Computed values

monoclinic TaCr3VN5 (tantalum chromium vanadium nitride) (Cm, No. 8) (under uniaxial strain of +1.2% in the [010] direction) was studied in PBEsol, where its longest Ta bond length in the first coordination shell equals 2.136 Å and its mean strain normal to the load axis equals -0.233 %. Within PBEsol, orthorhombic As2Nb5P4Ta (Imm2, No. 44) (under uniaxial strain of -0.5% in the [001] direction) is found to have a longest Ta bond length in the first coordination shell of 2.543 Å and a mean strain normal to the load axis of 0.135 %. Within LDA, Ta3WC4 (C2/c) (+0.8% uniaxial strain along [100]) is found to have a longest Ta bond length in the first coordination shell of 2.233 Å and a mean strain normal to the load axis of -0.211 %. Within PBE, monoclinic TaNb2VO10 (tantalum niobium vanadium oxide) (Pm, No. 6) (under uniaxial strain of +1.2% in the [010] direction) is found to have a longest Ta bond length in the first coordination shell of 2.227 Å and a mean strain normal to the load axis of -0.364 %. Within PBE, monoclinic ScTaMo2 intermetallic (P2/m, No. 10) (biaxially strained by +2% in the (001) plane) is found to have a longest Ta bond length in the first coordination shell of 3.318 Å and a perpendicular strain ε_⊥ along the (001) normal of -2.122 %. Within r2SCAN, orthorhombic TiTaSi4 (titanium tantalum silicide) (F222, No. 22) (under uniaxial strain of +3% in the [100] direction) is found to have a longest Ta bond length in the first coordination shell of 2.814 Å and a mean strain normal to the load axis of -0.401 %. monoclinic Ba2LaTaO6 (barium lanthanum tantalum oxide) (C2/m, No. 12) (biaxially strained by +1% in the (001) plane) was studied in PBEsol, where its longest Ta bond length in the first coordination shell equals 2.008 Å and its perpendicular strain ε_⊥ along the (001) normal equals -1.006 %. Within r2SCAN, monoclinic Ta3Ti2C5 (tantalum titanium carbide) (C2/m, No. 12) (under uniaxial strain of -1.5% in the [010] direction) is found to have a longest Ta bond length in the first coordination shell of 2.246 Å and a mean strain normal to the load axis of 0.242 %.